First-principles data

At the r²SCAN level, Sc4Te5 [C2/m] shows a bulk modulus of 48 GPa. According to r²SCAN, the Ca3Pt2Ga2(100) surface [Pbcm] has a vacuum work function of 2.86 eV. According to RPBE, the (112) surface of MoMn2B4 [Immm] (remark: on (112), next to B, Mn and Mo) has a DFT-RPBE energy of side-by-side H2 dissociation products of -0.14 eV. At the PBEsol level, ScZr2N [P63/mmc] shows an E_form of -0.96 eV per atom. According to r2SCAN+rVV10, K2Sn2S3 [I213] has a bulk modulus of 14 GPa. At the RPBE level, the TaNbSe(001) surface [P4/nmm] shows a RPBE adsorption energy of H of 0.54 eV. At the r²SCAN level, Ti4RhAg [P4/mmm] shows a density of 6.85 g/cm³, an energy relative to competing phases of 13 meV per atom, an E_coh of 4.84 eV per atom and an electronic DOS g(E_F) of 0.54 per eV per atom. At the DD-r2SCANH with spin-orbit coupling level, Ag2BeGeS4 [I-4] shows a theoretical band gap of 2.98 eV. In experiments on TmFeO3 (Pnma), the density is 8.155 g/cm³ (single crystal, X-ray density, X-ray diffraction). According to r2SCAN+U, orthoferrite TmFeO3 has a density of 8.27 g/cm³ and an energy relative to competing phases of -24 meV per atom. At the vdW-DF3-opt2 level, magnesium ditelluride (MgTe2) [P-3m1] shows an E_form of -0.33 eV per atom. At the a learned potential, Reuss's bound at 300 K, on a structure that the potential relaxed and DFT didn't level, YTaB4 [P6/mmm] shows a Reuss bulk modulus at 300 K from a machine-learning interatomic potential of 225.9 GPa. According to the study of adsorption in BEEF-vdW (on RPBE's structures), the BaPtSb(0001) surface [P-6m2] (slab: large) has a σ(E_ads) of CO from the BEEF-vdW ensemble of 0.16 eV.